{"formula": "the aqueous cleavage of the Si-N bond of SiF3-N(SiH3)2 (a cluster model of silicon nitride) by F⁻", "case": "no further explicit waters, etchant at 1 mol/L, associative path", "xc": "r2SCAN-D4/SMD//B3LYP-D4", "remark": "this method missed its lab check; the change with temperature is unreliable; rough, as its top isn't a saddle; with so few waters the barrier may be far off; ωB97M-V's Si-N barriers are far below those from measured etch rates", "log10 of the Eyring rate per bond in s⁻¹ (80 °C, 1 mol/L of etchant)": -9.8}